Computed values

Formula & Symmetry & System & Theory & Result \\
\hline
AgCaInY & F4̄3m, cubic & - & r2SCAN meta-GGA & density of states N(E) averaged over approximately EF ± 0.4 eV 0.485 states/eV per atom \\
ordered Mg₀.₅Zn₀.₅S & P4̄m2, tetragonal & neutral vacancy on the Zn sublattice (V_Zn), +1.5% biaxial (001) strain, 32-atom supercell, elemental reference states & MACE-MPA-0 (machine-learned potential) & ΔEf 4.01 eV \\
PdTe₂ & Pnma, orthorhombic & neutral vacancy on the Pd sublattice (V_Pd), 24-atom host supercell & DFT (PBEsol) & density of states N(E) averaged over approximately EF ± 0.4 eV 0.473 states/eV per atom \\
Pt7ZnSi2 & I4/mmm & - & DFT (PBEsol) & elastic stiffness coefficient c33 329.7 GPa; elastic stiffness coefficient c44 73.44 GPa; Poisson's ratio (Voigt–Reuss–Hill average) 0.348; polycrystalline P-wave velocity 4.540 km s⁻¹; S-wave velocity of the polycrystalline material 2.190 km s⁻¹; Debye temperature derived from elastic moduli 297.0 K \\